DFT results

hexagonal K6MnTe4 (P63mc), neutral Mn on the Te site (Mn_{Te}) (7-fold site), 44-atom cell, chemical potentials of the pure elements | r²SCAN+rVV10 (remark: doubtful: it includes the strain energy of another functional's geometry) | formation energy: 6.18 eV